Q: What does r2SCAN meta-GGA give for Cl-substituted rutile GeO2 (P42/mnm) ([Cl] = 2.2×10²¹ cm⁻³, 3.12% of O sites) (periodic array of neutral dopants, at the undoped r2SCAN lattice, no spin-orbit coupling) (remark: not checked against measurements)?
A: The shift of the valence band edge on doping (aligned at the host's cores) is -0.020 eV, the spectral weight kept by the valence band edge is 95 %, the share of the valence band edge on Cl is 3.8 %, the shift of the conduction band edge on doping (aligned at the host's cores) is -0.046 eV, the spectral weight kept by the conduction band edge is 97 % and the share of the conduction band edge on Cl is 1.8 %.

Q: What does r2SCAN meta-GGA give for Zr-substituted rutile GeO2 (P42/mnm) ([Zr] = 1.5×10²¹ cm⁻³, 4.17% of Ge sites) (periodic array of neutral dopants, at the undoped r2SCAN lattice, no spin-orbit coupling) (remark: not checked against measurements)?
A: The shift of the valence band edge on doping (aligned at the host's cores) is -0.009 eV, the spectral weight kept by the valence band edge is 99 %, the share of the valence band edge on Zr is 0.1 %, the shift of the conduction band edge on doping (aligned at the host's cores) is 0.229 eV, the spectral weight kept by the conduction band edge is 92 % and the share of the conduction band edge on Zr is 0.4 %.

Q: What does r2SCAN meta-GGA give for ZnTe (F-43m) with Ga on 1.56% of the Zn sites (2.8×10²⁰ cm⁻³) (periodic array of neutral dopants, at the undoped r2SCAN+rVV10 lattice, no spin-orbit coupling) (remark: not checked against measurements; its carriers are neither clearly free nor bound)?
A: The shift of the valence band edge on doping (aligned at the host's cores) is -0.006 eV, the spectral weight kept by the valence band edge is 100 %, the share of the valence band edge on Ga is 0.1 % and the spin splitting of the valence band edge (minority minus majority) is 0.005 eV.

Task: estimate the TASK on r2SCAN geometries result for Fd-3m diamond doped to a level of 5.5×10²¹/cm³ by replacing 3.12% of its C with Ge (periodic array of neutral dopants, at the undoped r2SCAN lattice, no spin-orbit coupling) (remark: not checked against measurements).
Answer: shift of the valence band edge on doping (aligned at the host's cores) 0.358 eV, spectral weight kept by the valence band edge 86 %, share of the valence band edge on Ge 8.5 %, shift of the conduction band edge on doping (aligned at the host's cores) 0.029 eV, spectral weight kept by the conduction band edge 92 % and share of the conduction band edge on Ge 7.2 %

Task: estimate the TASK on r2SCAN geometries result for anatase TiO2 (I41/amd) with H on 0.781% of the O sites (4.6×10²⁰ cm⁻³) (periodic array of neutral dopants, at the undoped r2SCAN lattice, no spin-orbit coupling) (remark: not checked against measurements).
Answer: shift of the valence band edge on doping (aligned at the host's cores) -0.027 eV, spectral weight kept by the valence band edge 98 %, share of the valence band edge on H 0.0 %, shift of the conduction band edge on doping (aligned at the host's cores) 0.026 eV, spectral weight kept by the conduction band edge 99 % and share of the conduction band edge on H 0.0 %

Task: estimate the TASK on r2SCAN+rVV10 geometries result for antimony-doped 2H-MoS2 (P63/mmc) at a doping concentration of 2.3×10²¹ cm⁻³ (6.25% of S sites) (bulk layered crystal, periodic array of neutral dopants, at the undoped r2SCAN+rVV10 lattice, no spin-orbit coupling) (remark: not checked against measurements; its carriers are neither clearly free nor bound).
Answer: shift of the valence band edge on doping (aligned at the host's cores) 0.202 eV, spectral weight kept by the valence band edge 91 %, share of the valence band edge on Sb 4.4 %, spin splitting of the valence band edge (minority minus majority) 0.064 eV, shift of the conduction band edge on doping (aligned at the host's cores) -0.008 eV and spectral weight kept by the conduction band edge 88 %

Q: What does r2SCAN meta-GGA give for Fd-3m diamond doped to a level of 5.5×10²¹/cm³ by replacing 3.12% of its C with Sn (periodic array of neutral dopants, at the undoped r2SCAN lattice, no spin-orbit coupling) (remark: not checked against measurements)?
A: The shift of the valence band edge on doping (aligned at the host's cores) is 0.778 eV, the spectral weight kept by the valence band edge is 62 %, the share of the valence band edge on Sn is 17 %, the shift of the conduction band edge on doping (aligned at the host's cores) is 0.008 eV, the spectral weight kept by the conduction band edge is 83 % and the share of the conduction band edge on Sn is 7.6 %.

Q: What does LAK on r2SCAN geometries give for boron-doped P6₃mc ZnO with 1.39% substitution on the zinc sublattice (5.9×10²⁰ dopant atoms/cm³) (neutral dopants in a periodic supercell, undoped r2SCAN lattice parameters, without SOC) (remark: not checked against measurements)?
A: The shift of the valence band edge on doping (aligned at the host's cores) is -0.030 eV, the spectral weight kept by the valence band edge is 93 %, the share of the valence band edge on B is 0.0 %, the shift of the conduction band edge on doping (aligned at the host's cores) is -0.047 eV, the spectral weight kept by the conduction band edge is 98 % and the share of the conduction band edge on B is 0.4 %.

Task: estimate the TASK on r2SCAN geometries result for InN (P63mc) with O on 1.39% of the N sites (4.5×10²⁰ cm⁻³) (periodic array of neutral dopants, at the undoped r2SCAN lattice, no spin-orbit coupling) (remark: not checked against measurements).
Answer: shift of the valence band edge on doping (aligned at the host's cores) -0.029 eV, spectral weight kept by the valence band edge 98 %, share of the valence band edge on O 0.1 %, shift of the conduction band edge on doping (aligned at the host's cores) -0.066 eV, spectral weight kept by the conduction band edge 99 % and share of the conduction band edge on O 0.5 %

Q: What does LAK on r2SCAN geometries give for InAlP2 (P-4m2) with 1.56% C substitution for P (3.4×10²⁰ cm⁻³) (ordered alloy, periodic array of neutral dopants, at the undoped r2SCAN lattice, no spin-orbit coupling) (remark: not checked against measurements)?
A: The shift of the valence band edge on doping (aligned at the host's cores) is 0.037 eV, the spectral weight kept by the valence band edge is 98 %, the share of the valence band edge on C is 1.9 %, the shift of the conduction band edge on doping (aligned at the host's cores) is 0.025 eV, the spectral weight kept by the conduction band edge is 99 % and the share of the conduction band edge on C is 0.7 %.

Task: estimate the r2SCAN meta-GGA result for Al_Zn-doped Zn2SnO4 (P4122) at 3.12% Zn-site occupancy, 7.7×10²⁰ cm⁻³ (periodic array of neutral dopants, site beside 6 O, at the undoped r2SCAN lattice, no spin-orbit coupling) (remark: not checked against measurements).
Answer: shift of the valence band edge on doping (aligned at the host's cores) -0.017 eV, spectral weight kept by the valence band edge 90 %, share of the valence band edge on Al 0.0 %, shift of the conduction band edge on doping (aligned at the host's cores) -0.048 eV, spectral weight kept by the conduction band edge 100 % and share of the conduction band edge on Al 0.5 %

Task: estimate the r2SCAN on r2SCAN+rVV10 geometries result for I-substituted 2H-MoSe2 (P63/mmc, 1% of Se replaced, N_I = 3.2×10²⁰ cm⁻³) (bulk layered crystal, periodic array of neutral dopants, at the undoped r2SCAN+rVV10 lattice, no spin-orbit coupling) (remark: not checked against measurements).
Answer: shift of the valence band edge on doping (aligned at the host's cores) -0.011 eV, spectral weight kept by the valence band edge 99 %, share of the valence band edge on I 0.1 %, spin splitting of the valence band edge (minority minus majority) 0.004 eV, shift of the conduction band edge on doping (aligned at the host's cores) -0.056 eV and spectral weight kept by the conduction band edge 79 %